Calculated properties

Si3CSn2 (P3m1), +3% biaxial strain in the (0001) plane | SCAN | energy relative to the unstrained structure: 20.63 meV/atom | average in-plane normal stress (+ tensile, − compressive): 5.055 GPa
tetragonal B2SbN (P-4m2, tetragonal) | WC | DOS near EF (about ±0.2 eV): 0.353 states/eV per atom | average band velocity magnitude at EF: 6.357 10⁵ m/s